Computed values

## tetragonal Au3Mn(100) surface in I4/mmm, film thickness 8.0 Å
r²SCAN results
magnetic moment: 1.16 μB/atom

## SrYAgSTe2 in Cmcm, (010) surface, 21.4 Å film
HISS results
remark: doubtful: it includes the strain energy of another functional's geometry
surface energy: 0.54 J/m2

## trigonal Sc2C in P-3m1, Co_Sc center, site fraction 1/18
r²SCAN results
lattice constant a: 3.298 Å
lattice constant c: 5.665 Å
mean distance from the doped site to its 3 nearest neighbours: 2.018 Å
change in volume per atom: -1.437 %

## tetragonal CuRh8(100) surface in I4/mmm, film thickness 8.0 Å
r²SCAN results
surface energy: 2.50 J/m2

## NaBa2Ta3O9 in P-3m1, N substituting for O (4-fold site), 1 in 18
r²SCAN results
substitution energy: 2.43 eV

## V2MnBr6 in C2/m, neutral Br vacancy (next to 3 V), 27-atom cell
rVV10 results
remark: not the ground state
net spin moment of the cell: 34 μB
largest spin moment on one atom: 4.543 μB

## trigonal PdCo4 in P-3m1
PBEsol results
magnetic moment: 1.39 μB/atom

## monoclinic PbFe5 in P2/m
r²SCAN results
density of states within about 0.4 eV of the Fermi level: 0.626 states/eV per atom
spin polarisation near the Fermi level: -46.13 %
largest spin moment on one atom: 2.803 μB

## monoclinic B3PAsSb(010) surface in Cm, film thickness 6.8 Å
MS1 results
electron affinity: 4.62 eV

## 1T-TiS2, Cd_Ti center, site fraction 1/9
LDA results
substitution energy: 4.95 eV

## rock-salt SnTe in Fm-3m, Ni substituting for Sn, 1 in 16
AM05 results
substitution energy: 1.28 eV

## C15 Pt2Ce
PBEsol results
density of states within about 0.4 eV of the Fermi level: 2.649 states/eV per atom
spin polarisation near the Fermi level: 39.78 %
largest spin moment on one atom: 0.500 μB

## CdSe in Fm-3m
HSE06 results
remark: doubtful: the average over energy may be far from the value at the Fermi level itself, and can even change the other way
density of states within about 0.4 eV of the Fermi level: 0.124 states/eV per atom

## AlSiP3 in Pnma, (001) surface, 9.1 Å film
r²SCAN results
electron affinity: 4.91 eV

## Au9Ag2Sn in P4/mmm, neutral Ag vacancy, 24-atom cell
PBEsol results
density of states within about 0.4 eV of the Fermi level: 0.360 states/eV per atom

## orthorhombic MoUC2(001) surface in Pnma, film thickness 5.5 Å
PBEsol results
work function: 4.82 eV

## rhombohedral MoTaS4 in R3m
HSE06+D3(BJ) results
density of states within about 0.4 eV of the Fermi level: 0.288 states/eV per atom

## monoclinic CrLaO4 in P2_1/c, Cl_O center (site 1 of 4), site fraction 1/16
HSE06 results
theoretical gap between filled and empty levels: 2.019 eV
net spin moment of the cell: 5 μB
largest spin moment on one atom: 1.617 μB

## MgNiIn in Pnma
MACE-MPA-0 (machine-learned potential) results
volume: 19.6 Å³/atom

## orthorhombic Cr2MnTeO8(010) surface in Cmmm, film thickness 9.6 Å
r2SCAN+rVV10 results
remark: not the ground state
work function: 6.40 eV

## TiSiC2 in Pmc21, (010) surface, 11.9 Å film
PBEsol results
surface energy: 2.15 J/m2

## trigonal Ga6Zr10C in P-31m, Ti_Zr center (site 3 of 3), 10% Ti-doped
PBEsol results
density of states within about 0.4 eV of the Fermi level: 0.845 states/eV per atom

## tetragonal In3PtY4 in P4/mmm, Ag_Pt center, site fraction 1/4
HSE06 results
remark: doubtful
substitution energy: 1.77 eV

## hexagonal Sc4As3Te in P6_3/mmc
PET-OMat-S (machine-learned potential) results
shear modulus (Hill average): 47.89 GPa
Young's modulus (Hill average): 119.0 GPa
elastic constant C11: 134.5 GPa
elastic constant C12: 44.89 GPa
elastic constant C13: 53.51 GPa
elastic constant C33: 121.5 GPa